Computed values

* MnSe₄Zn₃ in P4̄3m, #215: r²SCAN + SOC magnetocrystalline anisotropy K -0.022 MJ/m³, E_MCA -0.025 meV per magnetic atom
* VCr4Al in F-43m: r2SCAN meta-GGA small-sphere absorption in water over the 400–700 nm range 8.4 μm²/μm³, small-sphere absorption in water over the 700–1350 nm range 2.2 μm²/μm³
* BiOPSc₃ in P2₁/m, #11: r2SCAN meta-GGA main component Vzz of the EFG tensor at O 0.64 ×10²¹ V/m², (Vxx − Vyy)/Vzz at the O site 0.69, magnitude of CQ(O) 0.397 MHz, maximum oxygen nuclear quadrupole resonance (NQR) frequency 0.111 MHz
* Al₁₁CrLa in C2/m, #12: r2SCAN meta-GGA average volume of lanthanum atoms by Bader partitioning 22.3 Å^3, average volume of chromium atoms by Bader partitioning 17.1 Å^3, average volume of aluminum atoms by Bader partitioning 16.9 Å^3
* (H₃O)FeMo₂O₈·2H₂O in P1, #1: r²SCAN+U+rVV10 hole eff. mass (23° from [111̄]) 9.8 m0, hole eff. mass (11° from [101]) 13 m0, hole eff. mass (28° from [011]) 28 m0
* Cu13TiSb3S16 in P-43n: HSE06 hybrid DFT calculated minimum direct energy gap 0.90 eV
* Ge₃La₂PtRh₄ in P4̄m2, #115: r2SCAN meta-GGA closest Rh–Ge contact distance 2.42 Å, closest Rh–Pt contact distance 2.61 Å, closest La–Rh contact distance 3.16 Å
* TaW₇ in R3̄m, #166: r2SCAN meta-GGA shear modulus G 145 GPa, Young's modulus E 377 GPa, Poisson ratio (ν) 0.30, crystal density 18.9 g cm⁻³, bulk modulus of elasticity 307 GPa, AU 0.05
* CuGa₃Zr₂ in Fmmm, #69: r2SCAN meta-GGA mean imaginary dielectric constant ε₂ due to interband transitions at wavelengths of 800 to 2500 nm 26
* Cu₂Ge₂ScY in P3̄m1, #164: r2SCAN meta-GGA wavelength of the reflectance dip 400 nm, reflectivity at the dip wavelength 36 %
* CoMg₆Te₂ in P6̄2m, #189: r2SCAN meta-GGA closest Mg–Co contact distance 2.61 Å, closest Mg–Te contact distance 3.02 Å
* Cl₇InSn₂Tl₂ in Imm2, #44: r²SCAN+rVV10 average volume of thallium atoms by Bader partitioning 32.6 Å^3, average volume of indium atoms by Bader partitioning 34.9 Å^3, average volume of tin atoms by Bader partitioning 22.7 Å^3, average volume of chlorine atoms by Bader partitioning 33.7 Å^3
* RhScZr₂ in I4/mmm, #139: r2SCAN meta-GGA real permittivity ε′ at 633 nm -4.6, imaginary dielectric function ε2(633 nm) 20
* Tl6SeS2 in P31m: r²SCAN+rVV10 occupied S 3p band center relative to the valence band maximum -2.21 eV
* B₂GaRu₅Ti₂ in P4/mbm, #127: r2SCAN meta-GGA density of states at the Fermi energy 0.53 per eV per atom
* AgScSnSe4 in Imma: r²SCAN+rVV10 main component Vzz of the EFG tensor at Sn -2.42 ×10²¹ V/m², (Vxx − Vyy)/Vzz at the Sn site 0.83
* K₃S₆Sc₂Y in C2/m, #12: HSE06 hybrid DFT calculated bandgap energy 2.98 eV
* GaRb₃S₃ in C2/m, #12: r²SCAN+rVV10 electron band mass 0.35 m0
* MgMnO₃ in Pnma, #62: r²SCAN+U hole effective mass along b 0.88 m0, hole effective mass along [001] 4.3 m0, m*h,a 6.3 m0
* AgCu2PuCl8 in P-1: r²SCAN+rVV10 magnetization M 0.25 μB/atom
* Al₄In₂O₉ in P3̄c1, #165: r2SCAN meta-GGA 5s-projected electron count per In site in the occupied bands 0.5, occupied In 5s band center relative to the valence band maximum -4.92 eV, 5p-projected electron count per In site in the occupied bands 0.7, occupied In 5p band center relative to the valence band maximum -3.31 eV, 3p-projected electron count per Al site in the occupied bands 0.7, occupied Al 3p band center relative to the valence band maximum -3.59 eV
* C₃H₉Cl₂PPt in P2₁/c, #14: r²SCAN+rVV10 E_hull 0.0 meV atom⁻¹, cohesive energy per atom 3.91 eV per atom, crystal density 3.01 g cm⁻³, DFT+SOC formation energy -0.373 eV per atom
* Sc4Ni2RhIn in R-3m: r2SCAN meta-GGA main component Vzz of the EFG tensor at Ni -0.10 ×10²¹ V/m², (Vxx − Vyy)/Vzz at the Ni site 0.00, magnitude of CQ(Ni) 0.405 MHz, maximum nickel nuclear quadrupole resonance (NQR) frequency 0.202 MHz, main component Vzz of the EFG tensor at Rh 3.94 ×10²¹ V/m², (Vxx − Vyy)/Vzz at the Rh site 0.00
* AcCrO₆Pu in P3̄1c, #163: r²SCAN+U magnitude of ms(Cr) with SOC 2.32 μ_B, magnitude of ms(Pu) with SOC 2.18 μ_B, net spin moment μS from a spin-orbit calculation 4.91 μB per formula unit